Calculated properties

[rev-vdW-DF2] the reaction N2* → 2 N* on Ru(0001) precovered with 5.9 NH per nm², 1.02 nm² cell (remark: the barrier may be too high, as the path starts above the reactants' lowest state): dTS(N–N) of the breaking bond = 1.73 Å, modulus of the imaginary harmonic frequency of the transition structure on a rigid slab = 601 cm-1, net atomic Bader charges summed over the adsorbate in the transition state = -1.26 e, zero-point energy correction to the forward activation energy = -0.08 eV
[rev-vdW-DF2] surface reaction N₂H₄(ads) → 2 NH₂(ads) on Rh(111) with CH₂CHCH₂ preadsorbed at a coverage of 3.0 nm⁻², supercell area of 1.01 nm²: dTS(N–N) of the breaking bond = 1.93 Å, modulus of the imaginary harmonic frequency of the transition structure on a rigid slab = 283 cm-1, net atomic Bader charges summed over the adsorbate in the transition state = -0.08 e, zero-point energy correction to the forward activation energy = -0.10 eV
[rev-vdW-DF2] reaction N2* → 2 N* on Si-terminated tetragonal MoSi2(112) precovered with 16.9 Si per nm², supercell area of 1.24 nm² (remark: the layer has a lower arrangement that the search missed; the surface itself rearranges; counts from the reactant's rearranged layer): dTS(N–N) of the breaking bond = 1.82 Å, modulus of the imaginary harmonic frequency of the transition structure on a rigid slab = 274 cm-1, net atomic Bader charges summed over the adsorbate in the transition state = -3.01 e, zero-point energy correction to the forward activation energy = 0.00 eV
[rev-vdW-DF2] formation of NH₂* and N* from NH₂N* on the Mo/N-terminated β-Mo₂N(001) slab: dTS(N–N) of the breaking bond = 1.79 Å, modulus of the imaginary harmonic frequency of the transition structure on a rigid slab = 482 cm-1, net atomic Bader charges summed over the adsorbate in the transition state = -1.08 e, zero-point energy correction to the forward activation energy = -0.08 eV
[rev-vdW-DF2] NH₂NH* decomposition to NH₂* and NH* over the N-terminated (10-11) facet of epsilon-TaN: dTS(N–N) of the breaking bond = 1.74 Å, modulus of the imaginary harmonic frequency of the transition structure on a rigid slab = 590 cm-1, net atomic Bader charges summed over the adsorbate in the transition state = -0.71 e, zero-point energy correction to the forward activation energy = -0.09 eV